{"formula": "LiMg2AgC6", "sg": "P-1", "xc": "r2SCAN", "theoretical smallest direct band-gap energy Eg,dir [eV]": 3.15}
{"formula": "MnSiTeO6", "sg": "P-31c", "xc": "r2SCAN+U+rVV10", "largest site-resolved magnetic moment [μ_B]": 4.34, "magnetisation μ0M [T]": 0.00, "E(lowest non-FM order) − E(FM) [meV per magnetic atom]": -3}
{"formula": "LiYCoN2", "sg": "No. 14", "xc": "r2SCAN", "cell volume per atom [Å^3/atom]": 11.3}
{"formula": "lithium iron arsenide (LiFeAs)", "sg": "No. 129", "xc": "r2SCAN", "ρ_calc [g/cm3]": 4.84, "energy relative to competing phases [meV atom⁻¹]": -79, "E_coh [eV atom⁻¹]": 3.53, "electronic DOS g(EF) [per eV per atom]": 0.08}